At the r2SCAN on HSE06 geometries level, Si on Al's site in alpha-Al2O3 (R-3c) (charge 0, spin 1/2, about C3 symmetry, nucleus: Al with 6 O at 1.84 to 1.98 Å, 3.37 Å from the atom with the most spin, mean of 3 alike) (remark: this charge is never the stable one) shows an e²qQ/h of ²⁷Al of 2.52 MHz and an integrated spin magnetization in the atom's Voronoi volume of 0.004 electrons.